Simulation summary

| compound | method | remark | calculated E_g,ins [eV] |
|---|---|---|---|
| silicon channel with an a-Lu₀.₇Ga₀.₃O₁.₀₉N₀.₂₇ dielectric | dielectric-dependent PBE0 | a learned potential made the glass; this method failed its lab check | 4.192 |
| gallium nitride channel with an a-Si₀.₉Y₀.₁O₁.₆₇N₀.₁₉ dielectric | dielectric-dependent PBE0 | a learned potential made the glass | 7.881 |